{"compound": "monoclinic K2PoCl8", "space_group": "C2/m", "method": "r2SCAN+rVV10", "CBM effective mass [m_0]": 8.00}
{"compound": "rhombohedral NaAgPb2Br6", "space_group": "R3", "method": "r2SCAN+rVV10", "CBM effective mass [m_0]": 1.00}
{"compound": "AgInF4", "space_group": "C2/c", "method": "r²SCAN", "CBM effective mass [m_0]": 0.47}
{"compound": "CsNiCr2O8", "space_group": "P-1", "method": "r2SCAN+U", "CBM effective mass [m_0]": 9.90}
{"compound": "ahlfeldite (NiSeO3·2H2O)", "method": "r2SCAN+U", "CBM effective mass [m_0]": 18.00}
{"compound": "orthorhombic FeUSe3", "space_group": "Cmcm", "method": "r²SCAN", "CBM effective mass [m_0]": 9.50}
{"compound": "cubic YScF6", "space_group": "Fm-3m", "method": "r²SCAN", "CBM effective mass [m_0]": 2.40}
{"compound": "monoclinic C6H18Cl4P2Re", "space_group": "P2_1/c", "method": "r2SCAN+rVV10", "CBM effective mass [m_0]": 28.00}
{"compound": "CaMn2O4 marokite", "method": "r2SCAN+U", "CBM effective mass [m_0]": 2.80}
{"compound": "monoclinic Ba6Bi2AsP", "space_group": "P2_1/c", "method": "r2SCAN+rVV10", "CBM effective mass [m_0]": 0.23}
{"compound": "trigonal RbAgPtCl6", "space_group": "P312", "method": "r2SCAN+rVV10", "CBM effective mass [m_0]": 6.00}
{"compound": "rhombohedral PdPt3S8", "space_group": "R-3m", "method": "r2SCAN+rVV10", "CBM effective mass [m_0]": 0.41}
{"compound": "orthorhombic Na2AsTe2", "space_group": "P2_12_12_1", "method": "r2SCAN+rVV10", "CBM effective mass [m_0]": 1.00}
{"compound": "cubic SrPd3Hf4O12", "space_group": "Im-3", "method": "r²SCAN", "CBM effective mass [m_0]": 1.50}
{"compound": "monoclinic K2SrThS4", "space_group": "P2/m", "method": "r2SCAN+rVV10", "CBM effective mass [m_0]": 0.84}
{"compound": "orthorhombic Rb3Mn2Br4Cl3", "space_group": "Immm", "method": "r2SCAN+U+rVV10", "CBM effective mass [m_0]": 0.72}